Simulation summary

Calculations on Ga2PbTe4 in C2/m with HSE12s (remark: doubtful) yield a calculated energy gap of 0.32 eV.

With TM, we obtain for Mg3Zn2Se5 in I-4m2 a cell volume per atom of 24.5 Å³/atom.

Calculations on HfMoGe4 in C2/m with PET-OMat-S (machine-learned potential) (remark: without LO-TO splitting) yield an ω_max(Γ) of 212 cm-1.

With DFT (r2SCAN), we obtain for KNaLiP in R3m an average electron effective mass of 0.18 m_0.

With PET-OMat-S (machine-learned potential), we obtain for IrPtNiSi3 in R3m an isotropic shear modulus μ (Hill approximation) of 25.38 GPa, a modulus of elasticity (Hill average) of 71.76 GPa, an elastic modulus C11 of 168.4 GPa, an elastic modulus C12 of 130.1 GPa, an elastic modulus C13 of 109.1 GPa and an elastic modulus C33 of 213.3 GPa.

With PET-OMAD-S (machine-learned potential), we obtain for Zr4Ta4Al3Ga in Amm2 a cell volume per atom of 19.0 Å³/atom.

With PBEsol+DMFT, we obtain for CoPt3Si8 in Pm-3m a max. long-lived d moment (PM state) of 0.038 Bohr magnetons, a largest instantaneous d-shell magnetic moment of 1.289 Bohr magnetons and a quasiparticle mass enhancement 1/Z of 1.018.

Calculations on Ba2SeS5 in C2 with DFT (r2SCAN) yield an average S nearest-neighbor distance of 2.137 Å and an average Se nearest-neighbor distance of 2.224 Å.